Calculated properties

According to DFT-r2SCAN, TcSn2Zr12SiO32 (space group Fmm2) (remark: the magnetic order is undecided) has a largest local moment of 1.70 μ_B, a saturation magnetization of 0.07 T and an energetic preference for ferromagnetism over the lowest-lying alternative ordering of 0.0 meV per magnetic atom.
According to DFT-r2SCAN, MgSr2Si2 (space group P4/mbm) (remark: the magnetic order is undecided) has a largest local moment of 0.05 μ_B, a saturation magnetization of 0.05 T and an abs((N_↑ − N_↓)/(N_↑ + N_↓)) at E_F of 16 %.
According to r²SCAN+rVV10, ScZr2N2 (space group R-3m) (remark: the magnetic order is undecided) has a largest local moment of 0.06 μ_B, a saturation magnetization of 0.08 T and an abs((N_↑ − N_↓)/(N_↑ + N_↓)) at E_F of 34 %.
At the BEEF-vdW level, Gd2Ge2O7 (space group P41212) shows a largest local moment of 6.82 μ_B, a saturation magnetization of 0.00 T and an energetic preference for ferromagnetism over the lowest-lying alternative ordering of -2 meV per magnetic atom.
At the r²SCAN+rVV10 level, RhHg24Mg7Se32 (space group P-43m) shows a largest local moment of 1.49 μ_B, a saturation magnetization of 0.00 T, an abs((N_↑ − N_↓)/(N_↑ + N_↓)) at E_F of 0.00 % and an energetic preference for ferromagnetism over the lowest-lying alternative ordering of -10 meV per magnetic atom.
According to DFT-HSE06, pyrochlore V2Er2O7 (remark: 4f moments left out) has a largest local moment of 0.82 μ_B, a saturation magnetization of 0.19 T and an energetic preference for ferromagnetism over the lowest-lying alternative ordering of 5 meV per magnetic atom.
At the DFT-r2SCAN level, CoCuAl2 (space group Fm-3m) shows a largest local moment of 0.93 μ_B, a saturation magnetization of 0.00 T, an abs((N_↑ − N_↓)/(N_↑ + N_↓)) at E_F of 0.00 % and an energetic preference for ferromagnetism over the lowest-lying alternative ordering of -42 meV per magnetic atom.
At the DFT-r2SCAN level, PdCu2O4 (space group C2/m) (remark: the magnetic order is undecided) shows a largest local moment of 0.09 μ_B, a saturation magnetization of 0.05 T, an abs((N_↑ − N_↓)/(N_↑ + N_↓)) at E_F of 70 % and an energetic preference for ferromagnetism over the lowest-lying alternative ordering of 3 meV per magnetic atom.